Computed values

YSc2N [No. 166]
functional: DFT (r2SCAN)
L* (CIELAB colour): 70
CIELAB a*: 7
yellowness (b*): 7
colour coordinate C* (CIELAB): 10